Computed values

* LiNb2O4 in Pnnm, (010) surface: DFT (r2SCAN) electron work function 3.4 eV
* C2 V5 in No. 12, (111) facet: DFT (r2SCAN) electron work function 3.9 eV
* Al3 Ga1 U2 in No. 166, (01-15) facet: DFT (r2SCAN) electron work function 3.6 eV
* Hf2TaSi2 in P4/mbm, (210) surface: DFT (r2SCAN) electron work function 4.1 eV
* Hf1 Rh2 Sc1 in No. 225, (331) facet: DFT (r2SCAN) electron work function 3.7 eV
* Ge1 Zr2 in No. 140, (332) facet: DFT (r2SCAN) electron work function 4.0 eV
* Ga1 Ir2 Y2 in No. 71, (101) facet: DFT (r2SCAN) electron work function 3.1 eV
* D03 Ta<sub>3</sub>W in No. 225, (111) facet: r²SCAN+rVV10 electron work function 4.0 eV
* LaPt2Al2 in P4/nmm, (101) surface: DFT (PBEsol) electron work function 3.3 eV
* Nb2 Rh1 Zr2 in No. 139, (112) facet: DFT (r2SCAN) electron work function 3.9 eV
* La3 O1 Si2 in No. 2, (1-10) facet: r²SCAN+rVV10 electron work function 2.5 eV
* Nb1 P1 in No. 187, (11-22) facet: r²SCAN+rVV10 electron work function 4.0 eV
* B3 Mn8 Si2 in No. 59, (011) facet: DFT (r2SCAN) electron work function 4.6 eV
* LaGeBi in Cmcm, (041) surface: DFT (r2SCAN) electron work function 4.2 eV
* Nb3Ga in P42/n, (110) surface: r²SCAN+rVV10 electron work function 4.1 eV
* B1 N2 Ti4 in No. 12, (001) facet: DFT (r2SCAN) electron work function 3.4 eV